Calculated properties

LiTi3O6 (space group R3), neutral Ti vacancy (site 1 of 3), 40-atom cell | PBEsol+DMFT | highest long-lived on-site d-electron moment in the paramagnetic (PM) phase: 0.040 μ_B | maximum instantaneous local moment of a d shell: 1.181 μ_B